First-principles data

According to r²SCAN+U+rVV10, the (001) surface of Lu2Cu2O5 in Pna21 has a surface energy of 1.46 J m-2.
According to r2SCAN meta-GGA, a (010)-oriented surface of monoclinic tantalum(V) oxide (Ta2O5) in No. 12 has a surface energy of 0.92 J m-2.
At the DFT (PBEsol) level, a (310)-oriented surface of monoclinic Th2Ta2C3 in No. 12 shows a surface energy of 1.84 J m-2.
According to r2SCAN meta-GGA, the (11-20) surface of AuAlS2 in P63/mmc has a surface energy of 0.52 J m-2.
According to r²SCAN+rVV10, a (105)-oriented surface of tetragonal BaAu2O2 in No. 141 (remark: may be polar) has a surface energy of 0.91 J m-2.
According to r2SCAN meta-GGA, the (001) surface of SrNdAlGeO6 in P4/n has a surface energy of 1.33 J m-2.
At the r²SCAN+rVV10 level, the (100) surface of AgI in P4/nmm (remark: perhaps lowered by a distortion) shows a surface energy of 0.28 J m-2.
At the r2SCAN meta-GGA level, a (101)-oriented surface of tetragonal BaAu3Ga4 in No. 123 shows a surface energy of 0.80 J m-2.